Simulation summary

pristine NiSi(010) in the Pnma setting with b as the smallest lattice parameter, surface Si atom (bonded to 4 Ni and Si, and to F of the adsorbate; 0.1 Å above the adsorbate-free surface's top heavy atom; one of 2 alike) beside reacted WF6 (split into F5W (on Si) and F (on Si)), adsorbed at an areal density of 0.89/nm² / r2SCAN+rVV10 (remark: the thin slab distorts; the surface is metastable, as it has a lower form; other products may be lower) / shortest Si–Ni bond 2.27 Å / distance from Si to its farthest bonded Ni neighbor 2.44 Å / bonded Si–Si distance 2.49 Å / interatomic distance of the Si-F bond (substrate to adsorbate) 1.60 Å
amorphous In-Ga-Zn oxide (In:Ga:Zn = 1:1:4), O atom (bonded to 1 In, 2 Ga and 1 Zn at 1.89 to 2.17 Å), defect-free, quenched sample 3 / LAK on r2SCAN geometries (remark: such values missed their lab check; a learned potential made the glass) / ¹⁷O QCC (C_Q) 1.20 MHz